Relaxed structures from a DFT study of interstitial Cr in Al4Sb3As (P-43m)

They can include metastable forms and reference structures, such as a clean host or a free molecule. Learned potentials proposed many of the starting structures, and made any amorphous part.

A periodic cell (Al24As6CrSb18, net moment 4 μB), relaxed in DD-RSH-CAM:
49
Lattice="-6.0351 -6.0351 6.0351 -6.0351 6.0351 6.0351 -6.0351 0 -12.0703" pbc="T T T"
Sb -9.051 -0.008 -9.044
Al -7.495 1.461 -7.482
As -6.005 0.043 -6.063
Sb -9.071 -3.013 -6.043
Sb -9.057 3.013 -6.027
Al -10.686 -4.642 -4.638
Al -7.427 -1.41 -4.641
Al -10.637 1.45 -4.592
Al -4.578 1.466 -4.584
Sb -12.085 -3.015 -3.023
Cr -9.05 -3.017 -3.019
Sb -15.085 -0.002 -3.005
Sb -9.053 0.016 -3.015
Sb -3.017 -0.004 -3.028
Sb -12.074 3.015 -3.018
Al -10.676 -1.411 -1.388
Al -4.576 -1.429 -1.435
Al -7.465 1.45 -1.439
Al -13.524 1.465 -1.446
Al -10.625 4.566 -1.444
Sb -9.031 -3.013 0.01
As -12.1 0.043 0.035
As -6.018 0.009 0.003
Sb -9.045 3.014 -0.006
Al -13.513 -1.471 1.449
Al -1.474 -1.467 1.452
Al -7.454 -1.429 1.451
Al -4.576 1.445 1.46
Al -10.607 1.461 1.45
Al -7.482 4.567 1.464
Sb -12.063 -3.019 3.021
Sb -6.035 -3.019 3.021
Sb -15.087 -0.013 3.02
Sb -9.049 -0.007 3.01
Sb -12.051 3.02 3.025
Sb -6.035 3.006 3.021
Al -7.492 -4.594 4.577
Al -10.59 -1.467 4.587
Al -4.612 -1.428 4.587
Al -13.451 1.392 4.643
Al -7.493 1.446 4.583
Al -4.584 4.568 4.574
Sb -9.039 -3.026 6.045
As -6.048 0.008 6.034
Sb -9.066 3.011 6.033
As -6.072 5.984 6.003
As -12.029 -0.052 6.069
Al -7.491 -1.429 7.474
Al -10.613 1.442 7.499

A periodic cell (Al24As6CrSb18, charge +4), relaxed in DD-RSH-CAM:
49
Lattice="-6.0351 -6.0351 6.0351 -6.0351 6.0351 6.0351 -6.0351 0 -12.0703" pbc="T T T"
Al -7.503 1.454 -7.51
As -6.008 0.039 -6.09
Sb -9.069 -3.022 -6.05
Sb -9.053 2.99 -6.024
Al -10.722 -4.618 -4.697
Al -7.398 -1.41 -4.688
Al -10.638 1.4 -4.619
Al -4.595 1.47 -4.612
Sb -12.085 -3.014 -3.06
Sb -3.038 -0.003 -3.064
Cr -9.033 -3.014 -3.032
Sb -9.049 -0.075 -3.038
Sb -12.033 2.991 -3.03
Sb -6.071 2.994 -3.039
Al -13.517 1.457 -1.477
Al -10.614 4.646 -1.468
Al -10.706 -1.409 -1.399
Al -4.572 -1.415 -1.436
Al -7.452 1.388 -1.445
Sb -9.042 2.994 -0.053
Sb -9.041 -3.011 -0.026
As -12.094 0.036 0.009
As -6.007 -0.009 -0.001
Al -13.522 -1.392 1.426
Al -7.455 -1.414 1.422
Al -1.445 -1.442 1.44
Al -4.583 1.443 1.438
Al -10.616 1.46 1.418
Al -7.472 4.6 1.442
Sb -6.033 -3.038 2.993
Sb -9.057 -0.009 2.986
Sb -3.017 -0.016 2.999
Sb -15.091 0.089 2.99
Sb -12.058 3.021 3.006
Sb -6.035 2.986 2.996
Al -7.485 -4.583 4.56
Al -10.619 -1.437 4.558
Al -4.613 -1.416 4.572
Al -7.488 1.447 4.558
Al -13.419 1.417 4.658
Sb -9.064 -3.05 6.01
As -12.03 -0.041 6.049
As -6.053 -0.002 5.995
Sb -9.034 2.995 6.017
As -6.074 5.988 5.973
Al -7.496 -1.405 7.425
Al -10.611 1.454 7.462
Sb -9.043 -0.001 9.043
Al -10.619 -1.444 10.588

A periodic cell (Al24As6CrSb18, charge -1, net moment 3 μB), relaxed in DD-RSH-CAM:
49
Lattice="-6.0351 -6.0351 6.0351 -6.0351 6.0351 6.0351 -6.0351 0 -12.0703" pbc="T T T"
Sb -9.049 -0.008 -9.05
Al -7.491 1.446 -7.485
As -6.003 0.031 -6.062
Sb -9.065 -3.01 -6.049
Sb -9.051 3.013 -6.033
Al -10.675 -4.64 -4.632
Al -7.432 -1.402 -4.636
Al -10.639 1.453 -4.598
Al -4.578 1.453 -4.579
Sb -12.087 -3.013 -3.02
Cr -9.048 -3.009 -3.019
Sb -15.091 -0.001 -3.011
Sb -9.051 0.022 -3.016
Sb -3.012 -0.002 -3.021
Sb -12.077 3.015 -3.017
Al -13.525 1.452 -1.451
Al -10.668 -1.403 -1.395
Al -4.582 -1.429 -1.435
Al -7.464 1.453 -1.432
Al -10.626 4.567 -1.444
Sb -9.038 -3.011 0.018
As -12.1 0.03 0.03
As -6.019 0.014 0.009
Sb -9.053 3.013 0.002
Al -13.511 -1.47 1.448
Al -7.458 -1.43 1.453
Al -10.613 1.445 1.454
Al -4.575 1.456 1.459
Al -7.486 4.564 1.462
Sb -12.061 -3.019 3.022
Sb -6.033 -3.022 3.02
Sb -15.086 -0.027 3.019
Sb -9.052 -0.007 3.018
Sb -12.05 3.022 3.024
Sb -6.034 3.007 3.02
Al -7.486 -4.583 4.581
Al -10.598 -1.471 4.59
Al -4.609 -1.429 4.587
Al -13.464 1.395 4.639
Al -7.492 1.457 4.581
Al -4.581 4.566 4.577
Sb -9.038 -3.027 6.044
As -6.048 0.014 6.031
Sb -9.065 3.01 6.029
As -6.065 5.989 6.007
As -12.038 -0.047 6.066
Al -7.487 -1.43 7.475
Al -10.617 1.453 7.492
Al -7.503 4.563 7.485

A periodic cell (Al24As6CrSb18, charge +4, net moment 2 μB), relaxed in DD-RSH-CAM:
49
Lattice="-6.0351 -6.0351 6.0351 -6.0351 6.0351 6.0351 -6.0351 0 -12.0703" pbc="T T T"
Sb -9.036 -0.018 -9.04
Al -7.488 1.447 -7.47
As -5.995 0.039 -6.081
Sb -9.084 -3.022 -6.035
Sb -9.045 3.007 -6.011
Al -10.73 -4.679 -4.687
Al -7.409 -1.366 -4.678
Al -10.652 1.418 -4.62
Al -4.607 1.449 -4.579
Sb -12.044 -3.017 -3.023
Cr -9.049 -3.018 -3.018
Sb -6.058 -3.011 -3.01
Sb -15.077 -0.01 -2.987
Sb -9.052 -0.028 -3.013
Sb -3.027 -0.009 -3.047
Sb -12.053 3.004 -3.029
Sb -6.052 3.006 -3.006
Al -13.496 1.447 -1.451
Al -10.693 -1.371 -1.351
Al -4.599 -1.395 -1.417
Al -7.45 1.421 -1.407
Al -10.628 4.599 -1.448
Sb -9.018 -3.021 0.005
As -12.106 0.038 0.048
As -6 0.028 0.025
Sb -9.06 3.01 -0.017
Al -10.618 1.448 1.442
Al -13.507 -1.435 1.452
Al -7.421 -1.392 1.452
Al -4.572 1.455 1.481
Al -7.471 4.567 1.461
Sb -6.034 -3.041 3.018
Sb -15.087 0.046 3.018
Sb -9.069 -0.016 3.007
Sb -6.033 3.002 3.021
Al -7.498 -4.59 4.584
Al -10.596 -1.466 4.6
Al -4.647 -1.395 4.588
Al -7.497 1.456 4.561
Al -4.591 4.564 4.578
Al -13.408 1.358 4.69
As -6.067 0.026 6.014
Sb -9.074 2.995 6.009
As -6.089 5.971 5.98
Sb -9.033 -3.043 6.064
As -12.01 -0.062 6.091
Al -7.466 -1.397 7.459
Al -10.602 1.445 7.494
Al -7.501 4.569 7.475
